Simulation summary

formula & system & functional & remark & E_VBM − E_vac for the upper half of the slab [eV] & conduction band minimum of the slab's upper half relative to vacuum [eV] \\
\hline
initially bare MgO(100) with 5.7 O per nm² removed and 2 Cl put in place of each & 1.41 nm² supercell & r²SCAN+rVV10 & a rebuilt layer, which a real surface needn't reach & -7.16 & -2.26 \\
rearranged model of OH-containing a-SiO2 with HF adsorbed at an areal density of 1.4 nm⁻² & 1.45 nm² supercell & r²SCAN+rVV10 & a rebuilt layer, which a real surface needn't reach; one patch of a glass that a learned potential made & -8.19 & -1.81 \\